Within LAK on r2SCAN geometries, an H atom (neighbours Ga at 1.56 Å (which has 3 O); nearest O at 2.45 and 2.49 Å) at an O vacancy holding two H (charge +1; as one H on metal and a hydroxyl; the missing O was bonded to 1 In and 2 Ga; nearest metals Ga at 2.0 Å, Ga at 2.2 Å, In at 2.3 Å, Zn at 2.9 Å and Zn at 3.0 Å) in non-crystalline InGaZnO4 (remark: not checked against measurements; a learned potential made the glass; it may ionize in a larger cell; this form is never the stable one in HSE06) is found to have an isotropic ¹H HFCC of 29.4 MHz, a weakest principal hyperfine coupling to the hydrogen-1 nucleus of 25.0 MHz, a principal hyperfine parameter A_ii of ¹H (second largest in magnitude) of 26.2 MHz and a largest-magnitude eigenvalue of the ¹H hyperfine matrix of 37.0 MHz.